Simulation summary

With PBEsol ΔSCF on r2SCAN+rVV10 geometries, we obtain for a surface Ru atom (bonded to 9 Ru, and to W of the adsorbate; 1.3 Å below the adsorbate-free surface's top heavy atom) beside reacted WCl6 (split into Cl4W (on O and Ru) and 2 × Cl (on Ru)) on Ru(0001), with a quarter layer of O in hcp hollows (2×2) (coverage 0.99 per nm²) (remark: its lab check passed, but had no case like this; other products may be lower) a Ru 3d5/2 core-level binding energy (CLBE, Fermi-level reference, aligned to one measured peak) of 279.81 eV and a Ru 3d5/2 CLS relative to the substrate component of -0.18 eV.
With harmonic transition-state theory on rev-vdW-DF2, we obtain for the reaction PtCl2(CO)2* → PtCl2(CO)* + CO* on Si-terminated PtSi(011) (axes b < a < c) precovered with 17.7 Pt per nm² (1.58 nm² cell) (remark: this method missed its lab check on clean surfaces' barriers; the surface itself rearranges; an adsorbed state may be short-lived; may be too fast, as any rise to the separated fragments isn't counted) a base-10 logarithm of the forward reaction rate constant in s⁻¹ at 200 °C of 12.6, a base-10 logarithm of the forward reaction rate constant in s⁻¹ at 300 °C of 12.6 and a base-10 logarithm of the forward reaction rate constant in s⁻¹ at 400 °C of 12.7.
Calculations on a surface O atom (bonded to 4 La; 0.9 Å below the adsorbate-free surface's top heavy atom) beside reacted SiCl4 (split into Cl3Si (on La and O) and Cl (on La)) on bare hexagonal La2O3(0001) (coverage 0.83 per nm²) with r2SCAN+rVV10 (remark: other products may be lower) yield a shortest O–La bond length of 2.32 Å and a largest bond length d(O–La) of 2.56 Å.
With LAK on r2SCAN geometries, we obtain for an O atom (bonded to 2 In and 2 Ga; 2.85 Å from the defect) at an O vacancy (charge 0; the missing O was bonded to 3 In and 1 Ga; nearest metals Ga at 1.5 Å, In at 2.0 Å, In at 2.4 Å, In at 2.5 Å and Ga at 3.5 Å) in amorphous In-Ga oxide (In:Ga = 1:1) (remark: such values missed their lab check; a learned potential made the glass) a ¹⁷O quadrupole coupling constant (C_Q) of -3.04 MHz.
With r2SCAN molecular dynamics, we obtain for the recoil ejection of Al from the surface of fluorinated Al₂O₃(0001) (α phase) with bridging F at 15.3 per nm² (kick along the outward normal to the Al atom, which has 6 Al-O bonds to the surface and lies 2.89 Å below the highest atom, 1.37 nm² cell at 0 K, one trajectory after a recoil of 16.96 eV, the departing fragment being the kicked atoms with any ligands that hung on them, less any that have broken away) a F_restore on the departing fragment, t = 50.58 fs of 3.24 eV/Å, a F_restore on the departing fragment, t = 80.56 fs of -0.54 eV/Å, a F_restore on the departing fragment, t = 107.56 fs of -1.46 eV/Å, a F_restore on the departing fragment, t = 128.56 fs of -0.05 eV/Å and a F_restore on the departing fragment, t = 143.55 fs of 1.61 eV/Å.
With HSE06-D3(BJ)//r2SCAN+rVV10, we obtain for the reaction Y* + F* + H2(g) → YH* + HF(g) at a top Y atom (originally bonded to 3 O and 3 F) on F-covered bixbyite Y₂O₃(111) with 3.1 F atoms per nm² (1.94 nm² cell) (remark: not checked against measurements) a ligand uptake energy (negative = exothermic) of 2.24 eV.
With optB88-vdW//rev-vdW-DF2, we obtain for the reaction AlHCl* → AlH* + Cl* on Al-terminated Ni2Al3(10-11) (remark: this method puts whole depositions too far uphill) a reaction energy with each species adsorbed separately of -0.34 eV.
With r2SCAN ΔSCF, we obtain for a platinum interstitial (Ptᵢ) in 4H-SiC (4H polytype, charge 0, atom: Si with 3 C at 1.79 to 2.05 Å and 1 Pt at 2.13 Å, 2.1 Å from the defect) (remark: such values missed their lab check; the frozen core may make Si's shifts 10 to 20% too large) a Si 2p core-level shift relative to the same site in the perfect crystal of -0.27 eV, a Si 2p binding energy minus its site-averaged value in the defect-free lattice of -0.29 eV, an initial-state term of ΔEB(Si 2p) (defective minus perfect crystal, same site) of 0.10 eV and a ΔEB(Si 2p) due to final-state effects (vs. the same site in the pristine host) of -0.37 eV.
Calculations on the etch step (*N)2(*NH)SiH + HF(g) + H2O(g) → (*N)(*NH)SiHF + *NH + H2O(g) (HF breaking the Si-N back bond (to *N), with H2O as the proton's relay) on β-Si₃N₄(0001) with 6.0 NH and 6.0 Si-H per nm² (1.50 nm² cell) with HSE06-D3(BJ)//r2SCAN+rVV10 with a ωB97M-V cluster correction (remark: r2SCAN+rVV10 missed its lab check on barriers) yield an Ea (from the adsorbed state) of 0.93 eV, an E(TS) − E(separated reactants) of 0.03 eV and a reverse barrier from the adsorbed products of 0.33 eV.
Calculations on the elementary step *N₂H₄ → 2 *NH₂ on Mo(110) in the presence of 3.6 preadsorbed PF₃ species per nm² (1.12 nm² cell) with harmonic transition-state theory on optB88-vdW//rev-vdW-DF2 (remark: the same calculation in rev-vdW-DF2 missed its lab check on clean surfaces' barriers; any barrier to entering the layer is left out) yield a decadic logarithm of the reactive sticking coefficient at 300 °C in the absence of blocking by the layer of 0.0.
With DFT-r2SCAN, we obtain for an H atom (neighbours Ga at 1.55 Å (which has 4 O), Ga at 1.94 Å (3 O); nearest O at 2.44 and 2.46 Å) at an O vacancy holding one H (charge -1; as H on metal; the missing O was bonded to 3 Ga; nearest metals Ga at 1.7 Å, Ga at 1.8 Å, Ga at 2.2 Å, Zn at 2.9 Å and Ga at 3.1 Å) in a-GaZnO (Ga:Zn = 2:1) (remark: such values missed their lab check, which had only other elements; a learned potential made the glass; metals trap two of the electrons) a nuclear quadrupole coupling constant C_Q of ²H of 0.087 MHz and a quadrupole asymmetry parameter η of 0.06.
Calculations on the band of the antisymmetric C-H stretch of CH3 bonded to O (4 modes per cell) at the reacting site after the step Si-H* + SiPh(OMe)3 → Si-SiPh(OMe)2* + MeOH on Si(100)-(2×1), with one H on each dimer atom (1.2 nm² cell) with DFT-PBEsol (remark: not checked against measurements; the product may have lower forms) yield an infrared band strength per cell for out-of-plane polarisation of 4.8 km/mol.
Calculations on a Si atom (bonded to 4 C at 1.85 to 1.90 Å; 3.6 Å from the defect's centre; 5.8 Å into the 4H-SiC from the interface at the Si face (0001) of 4H-SiC) at interstitial H (charge -1; 7.0 Å into the 4H-SiC from the interface at the C face (000-1) of 4H-SiC) in a stack of SiO₂/4H-SiC stack with (0001) and (000-1) interfaces (model 3) with PBEsol ΔSCF on HSE06 geometries (remark: atoms' shifts narrowly missed their lab check; one small model of the interface; the frozen core made Si's shifts 12% too large in test molecules) yield a Si 2p CLS vs. the mean BE inside defect-free 4H-SiC of -0.40 eV, an initial-state Si 2p CLS vs. the mean line of the defect-free 4H-SiC interior of -0.40 eV and a final-state contribution to the Si 2p core-level shift relative to the mean line inside defect-free 4H-SiC of 0.00 eV.
Calculations on Si–O hydrolysis assisted by NH₃(aq) in borosilicate glass modeled as the Si(OH)₃–OB(OH)₂ cluster (3 further explicit waters, etchant at 1 mol/L, associative path) with B3LYP-D4/C-PCM (remark: this method missed its lab check) yield a Gibbs free energy increase at 25 °C between the two points that define the ωB97M-V barrier of 52.3 kJ/mol.
With DD-r2SCAN, we obtain for La on Hf's site next to N on O's site in HfZrO4 [Pc] (an ordered alloy, in its lowest form at each charge) (remark: not checked against measurements) a relaxation volume ΔV_rel of the 0 charge state of 14.5 Å3, a biaxial strain coefficient of the formation energy, (001) plane, tensile strain positive, charge state q = 0 of -196 meV/% and a dE_f/dε (uniaxial stress ∥ [100], tensile ε > 0, q = 0) of -97 meV/%.
With r2SCAN+rVV10, we obtain for a wurtzite-type Al₀.₆₇Sc₀.₃₃N(0001) capacitor with Ti-terminated TiN(111) electrodes at zero bias (8 cation planes thick, ordered alloy with zigzag chains of the rarer cation, rock-salt TiN strained to fit the film, abrupt single-domain model, with Nb in place of the metal of the electrode's first plane at its top interface, polarized toward the top interface, planes counted from the interface that the polarization points away from) (remark: not checked against measurements; the electrode is strained by up to 5.6%) a polar cation–anion offset (out of plane, cation plane no. 1) of 0.63 Å, a polar cation–anion offset (out of plane, cation plane no. 2) of 0.52 Å, a polar cation–anion offset (out of plane, cation plane no. 3) of 0.53 Å, a polar cation–anion offset (out of plane, cation plane no. 4) of 0.54 Å, a polar cation–anion offset (out of plane, cation plane no. 5) of 0.53 Å and a polar cation–anion offset (out of plane, cation plane no. 6) of 0.53 Å.